Computed values

formula & system & theory & remark & result \\
\hline
hcp Ru(0001) / Si-terminated fluorite CoSi2(111) junction & stack order bottom → top, 13:7 coincidence-lattice match, strained by at most 1%, twist angle 5° between consecutive crystals' close-packed rows & RPBE & the same calculation in r2SCAN missed its lab check; an idealized interface & Ru/CoSi$_{2}$ work of adhesion, Ru lower and CoSi$_{2}$ upper 3.24 J/m² \\
the bcc Nb(110) / fcc Rh(111) junction & listed from the bottom up, matched at 9:11 surface cells, strained by up to 0.3%, each crystal's close-packed rows turned from the last one's by 5° & DFT-PBEsol & the same calculation in r2SCAN missed its lab check; an idealized interface & Nb/Rh work of adhesion, Nb lower and Rh upper 5.33 J/m² \\
bcc W(110) / one sheet of 2H-TaS2 / bcc W(110) junction & listed from the bottom up, matched at 11:8:11 surface cells, strained by up to 2%, each crystal's close-packed rows turned from the last one's by 11° then 11°, taking the sheet's zigzag rows & r²SCAN+rVV10 & the same calculation in r2SCAN missed its lab check; an idealized interface & work of adhesion (between the 2H-TaS2 and the upper W) 2.02 J/m² \\
bcc Mo(110) / 4 atomic planes of CsCl-type RuAl(110) / bcc Mo(110) junction & lowest layer listed first, matched at 4:2:4 surface cells, strain within 2.8%, close-packed rows parallel & DFT-r2SCAN & this method missed its lab check; an idealized interface; it has moments that may be an artifact & thermodynamic work of adhesion, upper molybdenum on RuAl 5.60 J/m² \\